Computed values

rhombohedral BiAlO₃ (R3c), +0.8% biaxial strain in the (11-20) plane by DD-RSH-CAM => computed band gap 5.0 eV
hexagonal Zr₂N₂Te (P6₃/mmc), +2% biaxial strain in the (0001) plane, other dimensions held by hybrid DFT (HSE06) => computed band gap 0.0 eV
ZnCd2HgS4 (P-42m) by hybrid DFT (HSE06) => computed band gap 1.8 eV
wurtzite cadmium sulfide, +2% uniaxial strain along [11-20] by hybrid DFT (HSE06) => computed band gap 1.9 eV; vs expt.: unstrained CdS (wurtzite, P63mc): band gap = 2.42 eV (at Γ)